DFT results

reaction Ru(CH2CHCH2)2(cod)* → Ru(CH2CHCH2)(CH2CCH2)(cod)* + H* on Ru(0001) precovered with 1.9 CH2CHCH2 per nm², 1.59 nm² cell, cod: 1,5-cyclooctadiene by RPBE//rev-vdW-DF2 (remark: it binds differently on the clean surface) => energy of the transition state less that on the clean surface, both relative to the gas -0.09 eV
reaction SiH3N(CH3)2* → N(CH3)2* + SiH3* on Si-terminated PtSi(011) (axes b < a < c) precovered with 3.8 CH3 per nm², 1.58 nm² cell by RPBE//rev-vdW-DF2 => energy of the transition state less that on the clean surface, both relative to the gas 0.56 eV
reaction AlH(CH3)2* → Al(CH3)2* + H* on Al/Sc-terminated Al3Sc(111) precovered with 2.5 (MeCp) per nm², 2.03 nm² cell by RPBE//rev-vdW-DF2 (remark: the surface itself rearranges; the layer rearranges into a higher form than its reference, and a lower one may exist; may include a further rebuilding of the surface; the clean surface was searched harder than the layer; the clean surface's cell may differ in width) => energy of the transition state less that on the clean surface, both relative to the gas 1.06 eV
the reaction SiH3N(CH3)2* → SiH2N(CH3)2* + H* on Si-terminated C54-TiSi2(111) precovered with 8.8 CH3 per nm², 1.36 nm² cell by rev-vdW-DF2 (remark: this method missed its lab check on clean surfaces' barriers; the barrier may be far too high, as the path may not begin at the reactant's lowest pose; the surface itself rearranges; the layer rearranges into a higher form than its reference, and a lower one may exist; may include a further rebuilding of the surface; it binds differently on the clean surface) => energy of the transition state less that on the clean surface, both relative to the gas 1.73 eV
reaction Ni(CH2CHCH2)(Cp)* → Ni(cyclo[CCHCHCHCH])(CH2CHCH2)* + H* on Ni-terminated δ-Ni2Si(100) (axes b < a < c) precovered with 13.4 Si per nm², 1.05 nm² cell by r2SCAN+rVV10//rev-vdW-DF2 (remark: the same calculation in rev-vdW-DF2 missed its lab check on clean surfaces' barriers; the surface itself rearranges; DFT didn't follow the whole path; it binds differently on the clean surface) => energy of the transition state less that on the clean surface, both relative to the gas 0.68 eV
the reaction (CH3)3CNH2* → CH3C(CH2)(CH3)NH2* + H* on Rh(111) precovered with 1.9 (EtCp) per nm², 1.57 nm² cell by optB88-vdW//rev-vdW-DF2 (remark: the same calculation in rev-vdW-DF2 missed its lab check on clean surfaces' barriers; the clean surface's cell may differ in width) => energy of the transition state less that on the clean surface, both relative to the gas 0.41 eV
the reaction HCl* → Cl* + H* on Si-terminated NiSi2(111) precovered with 15.6 Ni per nm², 1.15 nm² cell by rev-vdW-DF2 (remark: this method missed its lab check on clean surfaces' barriers; it binds differently on the clean surface) => energy of the transition state less that on the clean surface, both relative to the gas -0.40 eV
H loss from adsorbed CH3OH to give CH3O* and H* on Ir(111) after preadsorption of 1.9 C5H5 per nm², 1.61 nm² cell by r2SCAN+rVV10//rev-vdW-DF2 (remark: the same calculation in rev-vdW-DF2 missed its lab check on clean surfaces' barriers; the layer has a lower arrangement that the search missed; it binds differently on the clean surface; the clean surface's cell may differ in width) => energy of the transition state less that on the clean surface, both relative to the gas 0.06 eV
the reaction H2* → 2 H* on Mo(110) precovered with 2.3 acac per nm², 1.75 nm² cell, acac: acetylacetonate by rev-vdW-DF2 (remark: this method missed its lab check on clean surfaces' barriers; the layer has a lower arrangement that the search missed; the clean surface's cell may differ in width) => energy of the transition state less that on the clean surface, both relative to the gas 0.00 eV
the reaction Ni(EtCp)2* → Ni(EtCp)* + (EtCp)* on Ni/Si-terminated NiSi(111) precovered with 3.9 I per nm², 1.54 nm² cell by rev-vdW-DF2 (remark: this method missed its lab check on clean surfaces' barriers; the barrier may be too high, as the path starts above the reactants' lowest state; the clean surface's value is doubtful) => energy of the transition state less that on the clean surface, both relative to the gas 1.05 eV
Si3H8* dissociation to SiH3SiHSiH3* + H* on the Ru/Si termination of CsCl-type RuSi(110), Cl-precovered at 7.2 nm⁻², 0.97 nm² cell by RPBE//rev-vdW-DF2 (remark: the barrier may be too high, as the path starts above the reactants' lowest state; the surface itself rearranges; the clean surface was searched harder than the layer) => energy of the transition state less that on the clean surface, both relative to the gas 2.44 eV
the reaction Cu(acac)2* → Cu(CH3C(O)CHC(CH2)O)(acac)* + H* on Al-terminated θ-CuAl2(001) precovered with 2.7 CH3CH(CH2)CH3 per nm², 1.83 nm² cell, acac: acetylacetonate by rev-vdW-DF2 (remark: this method missed its lab check on clean surfaces' barriers; the surface itself rearranges; the layer rearranges into a higher form than its reference, and a lower one may exist; the search may have missed a lower arrangement of the layer; the clean surface was searched harder than the layer) => energy of the transition state less that on the clean surface, both relative to the gas 0.07 eV
the reaction SiH3Cl* → SiH2Cl* + H* on Si-terminated tetragonal WSi2(112) precovered with 4.0 N(CH3)2 per nm², 1.24 nm² cell by r2SCAN+rVV10//rev-vdW-DF2 (remark: the same calculation in rev-vdW-DF2 missed its lab check on clean surfaces' barriers; the clean surface's value is doubtful; it binds differently on the clean surface) => energy of the transition state less that on the clean surface, both relative to the gas 0.38 eV
SiH4* + Cl* → SiH3* + HCl* on Si-terminated NbSi2(10-12) with a Cl precoverage of 9.1 per nm², 1.53 nm² cell by optB88-vdW//rev-vdW-DF2 (remark: the same calculation in rev-vdW-DF2 missed its lab check on clean surfaces' barriers; the layer has a lower arrangement that the search missed; the barrier may be too high, as the path starts above the reactants' lowest state; the surface itself rearranges; the layer rearranges into a higher form than its reference, and a lower one may exist; the search may have missed a lower arrangement of the layer; may include a further rebuilding of the surface; it binds differently on the clean surface; the clean surface's value is doubtful) => energy of the transition state less that on the clean surface, both relative to the gas 2.25 eV
RuH2(PF3)4* → RuH2(PF3)3* + PF3* step on Al-terminated RuAl(100) already holding 1.9 CH3CH(CH2)CH3* per nm², 1.61 nm² cell by rev-vdW-DF2 (remark: this method missed its lab check on clean surfaces' barriers; the clean surface's value is doubtful; further bonds break past the saddle) => energy of the transition state less that on the clean surface, both relative to the gas 0.45 eV
reaction TiCpCl3* → TiCl3* + (Cp)* on Al-terminated γ-TiAl(110) precovered with 6.6 H per nm², 1.37 nm² cell by RPBE//rev-vdW-DF2 (remark: counts from the reactant's rearranged layer; the top may be too high, as its layer is in a higher form than the reactant's; DFT didn't follow the whole path; it binds differently on the clean surface; the clean surface's value is doubtful) => energy of the transition state less that on the clean surface, both relative to the gas -0.79 eV
elementary step CoH(PF3)4* → Co(PF3)4* + H* on CoSi(100) (Co/Si termination, N(CH3)2 precoverage 2.6 nm⁻²), 1.56 nm² cell by optB88-vdW//rev-vdW-DF2 (remark: the same calculation in rev-vdW-DF2 missed its lab check on clean surfaces' barriers; the clean surface's value is doubtful) => energy of the transition state less that on the clean surface, both relative to the gas 0.22 eV
surface reaction SiH2I2* → SiH2I* + I* over IrSi(011), Si-terminated, axes b < a < c, with a preadsorbed Ir density of 19.1 per nm², 1.57 nm² cell by rev-vdW-DF2 (remark: this method missed its lab check on clean surfaces' barriers; the surface itself rearranges; the saddle is mainly another motion than the bond's breaking; the clean surface's value is doubtful) => energy of the transition state less that on the clean surface, both relative to the gas -0.78 eV
the reaction HCl* → Cl* + H* on Si-terminated Mo3Si(110) precovered with 8.9 C per nm², 1.35 nm² cell by optB88-vdW//rev-vdW-DF2 (remark: the same calculation in rev-vdW-DF2 missed its lab check on clean surfaces' barriers; the surface itself rearranges; may include a further rebuilding of the surface; the clean surface's value is doubtful) => energy of the transition state less that on the clean surface, both relative to the gas 0.17 eV